Simulation summary

crystal & case & theory & remark & result \\
\hline
reaction Ru(Me-amd)2(CO)2* + H* → Ru(Me-amd)(CO)2* + HMe-amd* on Ru(10-11) & HMe-amd: N,N'-dimethylacetamidine, Me-amd: N,N'-dimethylacetamidinate & rev-vdW-DF2 & this method puts whole depositions too far uphill & reaction energy for separately adsorbed reactants and products -0.75 eV \\
clean Mo(110) & reaction pyrrole → NC4H4* + H* (by N-H scission), 1.12 nm² supercell & optB88-vdW//r²SCAN+rVV10 & not checked against measurements & reaction energy from the separated reactants to the adsorbed products, with the surface annealed -2.52 eV \\
surface step CH2NCH* + O* → CH2NC* + OH* on the (111) face of copper & - & RPBE//rev-vdW-DF2 & not checked against measurements & reaction energy for separately adsorbed reactants and products -0.67 eV \\
*CH3CNCH2 → *CH3CNCH + *H on the Al/Ir-terminated IrAl(110) facet & - & RPBE//rev-vdW-DF2 & not checked against measurements & reaction energy for separately adsorbed reactants and products -0.62 eV \\
the reaction H2* + F* → HF* + H* on Si-terminated MnP-type RhSi(011) (axes b < a < c) & - & optB88-vdW//rev-vdW-DF2 & not checked against measurements & reaction energy for separately adsorbed reactants and products 1.13 eV \\
Si(100)-(2×1) with H-Si-Si-H surface dimers (one H per dimer atom) & reaction Si-H* + MoCl5 → Si-MoCl4* + HCl, 1.18 nm² supercell & HSE06-D3(BJ)//r²SCAN+rVV10 & not checked against measurements & reaction energy with the products still adsorbed, referenced to the separated reactants -0.99 eV; overall energy change of reaction from isolated reactants to isolated products -0.71 eV; ΔE_des (gaseous product) 0.28 eV \\
low-cristobalite SiO2(101) with 4.9 single silanol groups per square nanometre & reaction O-BCl2* + NH3 → O-BCl(NH2)* + HCl (co-reactant's ligand exchange; following O-H* + BCl3 → O-BCl2* + HCl; the grafted B is bonded to one O of the surface), 1.63 nm² surface cell & rev-vdW-DF2//r²SCAN+rVV10 & not checked against measurements; other bonds change too & reaction energy after desorption of the gaseous product, relative to the separated reactants -0.38 eV \\
reaction ScCl* → Sc* + Cl* on Al/Sc-terminated Al3Sc(111) precovered with 12.1 N per nm² & surface cell area 1.16 nm² & RPBE//rev-vdW-DF2 & this method puts whole depositions too far uphill; the surface itself rearranges; the layer rearranges into a higher form than its reference, and a lower one may exist; the layer rearranges into a lower form than its reference; the layer has a lower arrangement that the search missed; may include a further rebuilding of the surface & reaction energy for separately adsorbed reactants and products 0.61 eV \\
bare C54-TiSi2(001) & reaction HfCl4 → HfCl3* + Cl* at a full inhibitor layer of aniline (bound by aniline → C6H6N* + H*; 4.5 per nm²), less one molecule per cell,, 1.57 nm² cell & optB88-vdW//r²SCAN+rVV10 & not checked against measurements; the inhibitors move aside, over an unknown barrier; the slab has a lower form & reaction energy with the products still adsorbed, referenced to the separated reactants -0.53 eV \\
amorphous Si3N4 with 4.3 NH2 and 4.3 NH per 100 Å² of surface & reaction N-H* + Ge2H6 → N-GeH2(GeH3)* + H2, 1.16 nm² supercell & rev-vdW-DF2//r²SCAN+rVV10 & not checked against measurements; its edge-sharing tetrahedra may be unusually reactive; one patch of a glass that a learned potential made; the slab has a lower form & reaction energy with the products still adsorbed, referenced to the separated reactants -0.18 eV; overall energy change of reaction from isolated reactants to isolated products -0.07 eV; ΔE_des (gaseous product) 0.10 eV \\
native oxide of tungsten, modeled as amorphous WO3 with 4.1 OH per nm² & reaction MoCl5 → MoCl4* + Cl* at a full inhibitor layer of butanethiol (bound by BuSH + OH* → C4H9S* + H2O; 4.1 per nm²), less one molecule per cell,, 1.46 nm² supercell & r²SCAN+rVV10 & not checked against measurements; a product has no bond to the surface, and might desorb; one patch of a glass that a learned potential made & reaction energy with the products still adsorbed, referenced to the separated reactants -1.19 eV \\
the reaction Ir(CH2CHCH2)2(CH2CHCH)* → Ir(CH2CHCH2)2* + CH2CHCH* on Ir(211) & - & r²SCAN+rVV10//rev-vdW-DF2 & this method puts whole depositions too far uphill & reaction energy for separately adsorbed reactants and products -0.81 eV \\
the reaction CH2N* → CH2* + N* on N-terminated ε-TaN(10-11) & - & r²SCAN+rVV10//rev-vdW-DF2 & not checked against measurements & reaction energy for separately adsorbed reactants and products -0.34 eV \\
reaction Rh(C2H4)2(acac)* + O* → Rh(C2H4)2* + CH3C(O)2CHC(CH3)O* on Rh(111) & acac: acetylacetonate & r²SCAN+rVV10//rev-vdW-DF2 & this method puts whole depositions too far uphill; the slab's lower magnetic state isn't used & reaction energy for separately adsorbed reactants and products 1.00 eV \\
SiH3Cl(ads) → SiH3(ads) + Cl(ads) on NiSi(010) (Ni/Si termination, b < a < c) & - & RPBE//rev-vdW-DF2 & not checked against measurements; a pose with a barely broken bond is lower & reaction energy for separately adsorbed reactants and products -0.48 eV \\
Co(CH2CHCH2)(CO)* dissociation into Co(CH2CHCH2)* and CO* on Co(0001) & - & rev-vdW-DF2 & this method puts whole depositions too far uphill & reaction energy for separately adsorbed reactants and products 0.12 eV \\
SiBrI(ads) → SiBr(ads) + I(ads) on Si-terminated Mo3Si(110) & - & r²SCAN+rVV10//rev-vdW-DF2 & not checked against measurements & reaction energy for separately adsorbed reactants and products -0.20 eV \\
*CCN → *C2 + *N on t-MoSi2(112) (tetragonal phase, Si-terminated) & - & optB88-vdW//rev-vdW-DF2 & not checked against measurements; the surface itself rearranges & reaction energy for separately adsorbed reactants and products 0.30 eV \\
clean W(110) & reaction SiMe3Cl → C3H8ClSi* + H* (by C-H scission; SiMe3Cl = chlorotrimethylsilane), 1.13 nm² supercell & r²SCAN+rVV10 & not checked against measurements & reaction energy with the products still adsorbed, referenced to the separated reactants -1.80 eV \\
the reaction TiHBr3* + H* → TiBr3* + H2* on Al-terminated Al3Ti(110) & - & RPBE//rev-vdW-DF2 & this method puts whole depositions too far uphill; the program warned about an electronic state & reaction energy for separately adsorbed reactants and products 0.33 eV \\
vitreous Si4O5N2 & reaction Si-O + H2O → Si-OH + H-O of one molecule with one Si-O bond, minimum from a search over such bonds & rev-vdW-DF2 on r²SCAN+rVV10 geometries & the same calculation in r2SCAN+rVV10 missed its lab check on reaction energies; a learned potential made the glass & energy change on reaction, starting from the free gas and the gas-free glass (negative when favoured) -0.96 eV \\
amorphous HfO2 with 6.7 OH per nm² & reaction O-[C3H9Si]* + HfCp(NMe2)3 → O-Hf(C5H5)(NMe2)2* + [C3H9Si]NMe2 (HfCp(NMe2)3 = (cyclopentadienyl)tris(dimethylamido)hafnium) at a full inhibitor layer of (dimethylamino)trimethylsilane (bound by SiMe3(NMe2) + H* → SiC3H9* + C2H7N; 2.5 per nm²), 1.19 nm² cell & HSE06-D3(BJ)//r²SCAN+rVV10 & not checked against measurements; one patch of a glass that a learned potential made; other bonds change too; the separated products may be too high & overall energy change of reaction from isolated reactants to isolated products -0.19 eV \\
Cu2O(100) model of the Cu native oxide, with 5.6 bridging OH sites per nm² & reaction O-H* + Si(nPr)(OMe)3 → O-Si(nPr)(OMe)2* + MeOH (Si(nPr)(OMe)3 = trimethoxy(propyl)silane), 1.43 nm² supercell & HSE06-D3(BJ)//r²SCAN+rVV10 & not checked against measurements & reaction energy with the products still adsorbed, referenced to the separated reactants -1.47 eV; overall energy change of reaction from isolated reactants to isolated products -0.94 eV; ΔE_des (gaseous product) 0.54 eV \\
otherwise clean Al0.5Ga0.5As(110) surface & reaction CH3* + H* → CH4(g) (recombinative desorption) at two bonded surface atoms (Ga-CH3 and As-H), 1.36 nm² surface cell & ωB97M-V//r²SCAN+rVV10 & not checked against measurements; one random arrangement of the alloy & reaction energy with products at infinite separation -0.10 eV; ΔE(ads. products), pre-desorption reaction energy -0.32 eV; desorption energy of the volatile product 0.22 eV \\